First-principles data

LiBiO3 (R-3, no. 148) | HSE06 | computed band gap: 2.65 eV; vs experiment: LiBiO3 (Pccn): optical gap = 1.8 eV (diffuse reflectance)
SbSiTe3 (R-3), carriers: electrons, per-atom: 0.05 | r2SCAN | r2SCAN superconducting transition temperature at a doping of 0.05 electrons per atom: 9.8 K | superconducting T_c from an anisotropic r2SCAN calculation with 0.05 extra electrons/atom: 10.1 K | electron-phonon coupling strength calculated with r2SCAN for 0.05 added electrons per atom: 1.59 | r2SCAN logarithmically averaged phonon energy ħω_log with 0.05 added electrons per atom: 6.1 meV
MnNbTe (F-43m, no. 216) | r2SCAN+rVV10 | bulk modulus B: 179 GPa
CdI2-type SiS2 (P-3m1) | r2SCAN+rVV10 | shear modulus G: 32 GPa | tensile modulus: 79 GPa
Li3La6ZnIn3Se16 (R3c) | r2SCANh | magnetic moment: 0.00 Bohr magnetons per atom
2H-SiC | HSE06 | magnetic moment: 0.00 Bohr magnetons per atom
B18O21N4 (R32, no. 155) | r2SCAN, Reuss's bound at 300 K | r2SCAN-calculated K_Reuss at 300 K: 0.6 GPa
Re3H (P-3m1, no. 164) | r2SCAN | formation enthalpy: 0.02 eV atom⁻¹
TiSn7O16 (Cmmm, no. 65), temperature: 300 | Boltzmann equation in PET-MAD, on a structure that the potential relaxed and DFT didn't | orientationally averaged κ_ph at T = 300 K from the BTE with MLIP force constants: 24.25 W m⁻¹ K⁻¹ | κ_ph at 300 K along the most thermally conductive direction, from the BTE using a machine learning potential (MLP): 28.07 W m⁻¹ K⁻¹ | lattice thermal conductivity along the least conductive direction at 300 K (BTE, machine-learned potential): 21.07 W m⁻¹ K⁻¹ | ratio of largest to smallest principal lattice thermal conductivity at 300 K from the phonon Boltzmann equation with a machine-learnt potential: 1.33 | Tr(κ_L)/3 of the isotope-pure crystal at 300 K from the phonon Boltzmann equation with an ML interatomic potential: 25.14 W m⁻¹ K⁻¹ | mean ratio of phonon linewidth to phonon frequency at 300 K from the Boltzmann equation with MLIP force constants: 1.00 %
Zr2H3Se (P-3m1, no. 164) | PBEsol | mean atomic volume: 12.6 A^3/atom
SrAlSn (P6_3/mmc, no. 194) | isotropic Eliashberg theory in r2SCAN | isotropic Eliashberg T_c: 0.0 K
MgAl2Nb4O10 (Pnnm), (110) surface | r2SCAN | specific surface energy: 1.82 J m-2
Ba4GaSb3O12 (R-3m, no. 166) | r2SCAN+rVV10 | crystallographic density D_x: 6.95 g/cm³ | energy relative to competing phases: 21 meV/atom | cohesive energy (E_coh): 5.09 eV atom⁻¹ | DOS at the Fermi level: 0.02 per eV per atom
Sb3AsSe5S (01-13) surface (P3m1, no. 156) | r2SCAN+rVV10 | specific surface energy: 0.31 J m-2
ZnGa3Al2As6 (P-4m2, no. 115) | r2SCAN | width of the hyperbolic energy window: 0.00 eV | CIELAB chroma C*_ab: 11 | L*: 58 | a* (redness/greenness): -2 | CIELAB b*: -11 | lowest of the three principal plasma energies: 1.23 eV
Ti8O5N3F8 (Pmmm, no. 47) | r2SCAN | formation enthalpy: -3.12 eV atom⁻¹
Zr2Nb6MoPb (P4/mmm, no. 123) | r2SCAN | magnetic moment: 0.00 Bohr magnetons per atom
Sc4N3 (Cmmm, no. 65) | r2SCAN | magnetic moment: 0.00 Bohr magnetons per atom
AlSi2ON3 (P63/m), (11-21) surface | r2SCAN | specific surface energy: 2.56 J m-2
La4LuBiV6O24 (F222) | r2SCAN | bulk modulus B: 121 GPa
Ag4AsSe4I (I-4, no. 82) | r2SCAN | magnetic moment: 0.00 Bohr magnetons per atom
IrBeB3 (Pmn2_1, no. 31) | HSE06 | mean atomic volume: 8.2 A^3/atom
Hg2GaC (P2_1/c, no. 14) | r2SCAN, from the Fermi surface | average plasma frequency: 3.76 eV
K2In2BiSb (Cm) | r2SCAN+rVV10 | magnetic moment: 0.00 Bohr magnetons per atom
Au2Sn2Si3P6 (I-42m) | r2SCAN+rVV10 | magnetic moment: 0.00 Bohr magnetons per atom
Sc2MoC2N (P63/mmc) | r2SCAN | bulk modulus B: 242 GPa
MnTa2Si4N9 (P3m1, no. 156) | r2SCAN | highest magnetic moment on any atom: 2.32 μB | magnetic polarization J: 0.26 T | Fermi-level spin polarization magnitude: 71 % | min(E_non-FM) − E_FM: 44 meV per magnetic atom
Sr3NbO5 (P4/mmm, no. 123) | r2SCAN+rVV10 | bulk modulus B: 130 GPa
Na2Ca2N (P-3m1, no. 164) | r2SCAN+rVV10 | crystallographic density D_x: 1.64 g/cm³ | energy relative to competing phases: 8 meV/atom | cohesive energy (E_coh): 2.85 eV atom⁻¹ | DOS at the Fermi level: 0.34 per eV per atom
Ti3NiPd2O (Fd-3m, no. 227) | r2SCAN | mean atomic volume: 13.1 A^3/atom
α-Zr | r2SCAN+D4 | magnetic moment: 0.00 Bohr magnetons per atom
Na3AgAu2Se3 (Pnma, no. 62) | r2SCANh | computed band gap: 2.36 eV